Relaxed structures from a DFT study of Cl on Te's site next to P on Te's site in CdTe (F-43m)

They can include metastable forms, forms that only their symmetry keeps from distorting, and reference structures, such as a clean host or a free molecule. Many lattices were held, and may come from another functional. Learned potentials proposed many of the starting structures, and made any amorphous part.

A supercell with the defect (32 Cd, 1 Cl, 1 P and 30 Te atoms), relaxed in r2SCAN:
64
Lattice="0 0 13.1147 0 13.1149 0 -13.1149 0 0" pbc="T T T"
Te -11.553 1.644 1.588
Te -4.897 1.648 1.613
Te -8.213 4.906 1.629
Te -4.88 8.155 1.621
Te -8.202 11.469 1.641
Te -1.623 11.494 1.597
Te -11.471 8.201 1.666
Cl -1.441 5.096 1.832
Cd -9.87 0.04 3.244
Cd -6.564 3.283 3.249
Cd -3.272 13.097 3.241
Cd -13.068 3.286 3.307
Cd -9.814 6.565 3.282
Cd -3.248 6.599 3.317
Cd -6.537 9.826 3.262
Cd -0.006 9.887 3.264
Te -8.192 1.64 4.909
Te -1.654 1.666 4.884
Te -11.469 4.942 4.927
Te -4.873 4.895 4.883
Te -8.177 8.197 4.923
Te -1.596 8.202 4.93
Te -11.468 11.493 4.918
Te -4.908 11.475 4.909
Cd -6.536 6.542 6.542
Cd -6.546 0.009 6.564
Cd -0.002 0.025 6.559
Cd -9.854 3.257 6.57
Cd -3.29 3.266 6.593
Cd -0.002 6.546 6.605
Cd -9.84 9.843 6.557
Cd -3.276 9.85 6.566
Te -4.878 1.593 8.234
Te -11.515 1.666 8.229
Te -8.198 4.915 8.195
Te -1.613 4.871 8.224
Te -11.467 8.196 8.219
Te -4.908 8.184 8.199
Te -8.196 11.477 8.198
Te -1.641 11.487 8.207
Cd -6.551 3.264 9.812
Cd -3.273 6.52 9.813
Cd -6.548 9.849 9.836
Cd -9.874 13.108 9.823
Cd -9.871 6.523 9.865
Cd -0.005 9.847 9.852
Cd -3.072 0.143 9.973
Cd -0.204 3.099 9.989
P -1.604 1.59 11.434
Te -4.886 11.509 11.436
Te -8.203 1.629 11.468
Te -11.552 4.863 11.482
Te -4.895 4.888 11.492
Te -8.197 8.186 11.476
Te -1.659 8.163 11.502
Te -11.516 11.507 11.503
Cd -3.365 2.817 12.653
Cd -0.2 0.15 12.939
Cd -9.86 3.267 13.098
Cd -6.568 6.535 13.107
Cd -13.061 6.599 13.104
Cd -9.857 9.855 13.089
Cd -3.3 9.872 13.097
Cd -6.557 13.094 13.1

A supercell with the defect (32 Cd, 1 Cl, 1 P and 30 Te atoms), relaxed in HSE06:
64
Lattice="0 0 13.1147 0 13.1149 0 -13.1149 0 0" pbc="T T T"
Te -11.549 1.643 1.589
Te -4.904 1.642 1.611
Te -8.212 4.907 1.63
Te -4.883 8.158 1.623
Te -8.203 11.468 1.641
Te -1.624 11.494 1.599
Te -11.466 8.207 1.667
Cl -1.427 5.113 1.85
Cd -9.868 0.037 3.245
Cd -6.562 3.283 3.249
Cd -3.271 13.1 3.241
Cd -13.058 3.278 3.315
Cd -9.815 6.563 3.283
Cd -3.257 6.61 3.33
Cd -6.54 9.828 3.265
Cd -0.005 9.888 3.265
Te -8.192 1.64 4.908
Te -1.653 1.665 4.886
Te -11.466 4.941 4.931
Te -4.879 4.898 4.885
Te -8.179 8.197 4.922
Te -1.596 8.208 4.935
Te -11.467 11.493 4.918
Te -4.908 11.476 4.908
Cd -6.539 6.545 6.545
Cd -6.547 0.006 6.563
Cd -0.001 0.022 6.56
Cd -9.852 3.256 6.571
Cd -3.289 3.268 6.591
Cd -0.001 6.547 6.605
Cd -9.838 9.843 6.558
Cd -3.278 9.852 6.569
Te -4.881 1.596 8.228
Te -11.513 1.664 8.227
Te -8.2 4.916 8.192
Te -1.616 4.875 8.222
Te -11.466 8.195 8.216
Te -4.908 8.184 8.199
Te -8.196 11.476 8.198
Te -1.638 11.485 8.205
Cd -6.558 3.26 9.806
Cd -3.273 6.521 9.816
Cd -6.549 9.846 9.836
Cd -0.002 9.846 9.849
Cd -9.875 13.107 9.824
Cd -9.867 6.524 9.862
Cd -3.079 0.132 9.966
Cd -0.201 3.101 9.986
P -1.61 1.588 11.427
Te -4.888 11.503 11.439
Te -8.206 1.629 11.468
Te -11.548 4.866 11.479
Te -4.905 4.887 11.482
Te -8.196 8.184 11.477
Te -1.656 8.165 11.5
Te -11.515 11.504 11.501
Cd -3.383 2.808 12.643
Cd -0.2 0.15 12.938
Cd -9.861 3.268 13.1
Cd -6.565 6.534 13.11
Cd -13.048 6.609 13.099
Cd -9.853 9.855 13.089
Cd -3.295 9.869 13.1
Cd -6.562 13.089 13.097

A supercell with the defect (32 Cd, 1 Cl, 1 P and 30 Te atoms), relaxed in PBEsol:
64
Lattice="0 0 13.1147 0 13.1149 0 -13.1149 0 0" pbc="T T T"
Te -11.557 1.644 1.587
Te -4.914 1.63 1.604
Te -8.214 4.905 1.628
Te -4.882 8.155 1.624
Te -8.205 11.468 1.642
Te -1.627 11.493 1.595
Te -11.453 8.219 1.674
Cl -1.359 5.176 1.921
Cd -9.871 0.042 3.242
Cd -6.562 3.284 3.245
Cd -3.271 13.101 3.237
Cd -13.047 3.294 3.325
Cd -9.81 6.565 3.285
Cd -3.247 6.627 3.346
Cd -6.538 9.828 3.263
Cd -0.004 9.894 3.265
Te -8.19 1.64 4.906
Te -1.65 1.665 4.884
Te -11.452 4.947 4.945
Te -4.875 4.896 4.884
Te -8.174 8.199 4.925
Te -1.587 8.22 4.948
Te -11.465 11.497 4.919
Te -4.905 11.476 4.907
Cd -6.537 6.542 6.543
Cd -6.549 0.005 6.558
Cd -0.001 0.026 6.557
Cd -9.848 3.252 6.575
Cd -3.289 3.265 6.587
Cd 0.001 6.548 6.609
Cd -9.838 9.845 6.557
Cd -3.28 9.854 6.572
Te -4.881 1.591 8.225
Te -11.517 1.664 8.231
Te -8.2 4.916 8.193
Te -1.616 4.87 8.223
Te -11.464 8.196 8.22
Te -4.907 8.181 8.201
Te -8.195 11.476 8.198
Te -1.634 11.483 8.204
Cd -6.565 3.253 9.799
Cd -3.274 6.516 9.816
Cd -6.551 9.842 9.833
Cd -9.878 13.105 9.821
Cd -9.871 6.521 9.865
Cd -0.002 9.844 9.852
Cd -3.086 0.119 9.952
Cd -0.209 3.1 9.984
P -1.617 1.572 11.411
Te -4.89 11.5 11.436
Te -8.211 1.626 11.466
Te -11.556 4.862 11.481
Te -4.916 4.878 11.471
Te -8.197 8.182 11.476
Te -1.656 8.163 11.5
Te -11.519 11.508 11.502
Cd -3.43 2.759 12.594
Cd -0.209 0.149 12.938
Cd -9.866 3.268 13.099
Cd -6.567 6.531 13.108
Cd -13.034 6.624 13.108
Cd -9.851 9.86 13.084
Cd -3.299 9.864 13.097
Cd -6.57 13.083 13.091

A supercell with the defect (32 Cd, 1 Cl, 1 P and 30 Te atoms), relaxed in RPBE:
64
Lattice="0 0 13.1147 0 13.1149 0 -13.1149 0 0" pbc="T T T"
Te -11.545 1.634 1.582
Te -4.886 1.665 1.624
Te -8.21 4.907 1.629
Te -4.883 8.16 1.617
Te -8.199 11.469 1.637
Te -1.618 11.496 1.596
Te -11.483 8.19 1.663
Cl -1.518 5.015 1.75
Cd -9.866 0.035 3.244
Cd -3.275 13.093 3.242
Cd -13.081 3.27 3.289
Cd -6.567 3.283 3.258
Cd -9.818 6.561 3.28
Cd -3.258 6.583 3.301
Cd -6.539 9.825 3.262
Cd -0.006 9.886 3.264
Te -8.193 1.637 4.913
Te -1.66 1.662 4.888
Te -11.483 4.937 4.914
Te -4.872 4.889 4.889
Te -8.181 8.194 4.921
Te -1.6 8.191 4.919
Te -11.469 11.493 4.919
Te -4.91 11.473 4.911
Cd -6.536 6.54 6.54
Cd -6.544 0.01 6.569
Cd -0.006 0.023 6.561
Cd -9.861 3.261 6.563
Cd -3.288 3.265 6.604
Cd -0.003 6.548 6.602
Cd -9.84 9.841 6.556
Cd -3.272 9.845 6.562
Te -4.873 1.588 8.244
Te -11.515 1.669 8.229
Te -8.193 4.909 8.193
Te -1.605 4.87 8.228
Te -11.468 8.196 8.217
Te -4.91 8.185 8.197
Te -8.198 11.477 8.198
Te -1.652 11.495 8.214
Cd -6.536 3.271 9.823
Cd -3.277 6.52 9.809
Cd -0.008 9.85 9.848
Cd -6.546 9.853 9.837
Cd -9.874 13.109 9.825
Cd -9.865 6.52 9.857
Cd -3.064 0.161 9.996
Cd -0.193 3.1 9.99
Te -4.884 11.52 11.432
Te -8.197 1.628 11.468
P -1.597 1.615 11.459
Te -11.542 4.858 11.472
Te -4.886 4.897 11.508
Te -8.2 8.19 11.471
Te -1.667 8.169 11.495
Te -11.516 11.506 11.506
Cd -3.303 2.891 12.729
Cd -0.193 0.148 12.941
Cd -9.852 3.266 13.098
Cd -6.573 6.543 13.105
Cd -13.071 6.589 13.085
Cd -9.861 9.847 13.093
Cd -3.302 9.88 13.096
Cd -6.544 13.107 13.11
